Calculations on the reaction Ni(tmeda)Cl2* → Ni(tmeda)Cl* + Cl* on Ni/Si-terminated NiSi(010) (axes b < a < c) (tmeda: tetramethylethylenediamine) with harmonic transition-state theory on RPBE//rev-vdW-DF2 (remark: may be bound too weakly, as this method favours another spin; the barrier may be too low, as DFT didn't follow the whole path; it probably has a faster way to split; may include a sideways shift of the top layer, which this method favours) yield a base-10 logarithm of the forward reaction rate constant in s⁻¹ at 200 °C of 9.7, a base-10 logarithm of the forward reaction rate constant in s⁻¹ at 300 °C of 10.3, a base-10 logarithm of the forward reaction rate constant in s⁻¹ at 400 °C of 10.6, a log10 of the reverse reaction rate per site in s⁻¹ at unit coverages and 300 °C of 3.9 and a base-10 logarithm of the reactive sticking coefficient at 300 °C of 0.0.